| compound | symmetry | system | functional | hole mobility at 600 K (AMSET) [cm² V⁻¹ s⁻¹] | AMSET hole mobility along the second-best axis at 600 K [cm² V⁻¹ s⁻¹] | relative contribution of polar optical phonons to hole scattering in the pure crystal at 600 K [%] | 1/τ_POP (holes, pure crystal, 600 K) [per ps] | hole drift mobility μ computed using AMSET at a carrier density of 10¹⁹ cm⁻³ and 600 K [cm² V⁻¹ s⁻¹] | electrical conductivity σ computed with AMSET for 10¹⁹ cm⁻³ hole doping at 600 K [S/cm] |
|---|---|---|---|---|---|---|---|---|---|
| CuBe2BS4 | I-4 | temperature: 600, bands: hse06, carriers: holes, doping: 19 | AMSET (r2SCAN's bands fitted to HSE06's, with spin-orbit coupling) | 33 | 34 | 84 | 56.5 | 22 | 35 |